According to PBEsol, the (100) surface of Co5Ag3 in Imm2 (5.3 Å film) has a mean distance to the nearest neighbour of 2.369 Å, a distance between the film's outermost nuclei of 4.511 Å and a shortest distance between two atoms of 2.256 Å.

According to SG4, Sn6Ge2TeSe7 in I4/mmm has an energy of formation of -0.4 eV per atom.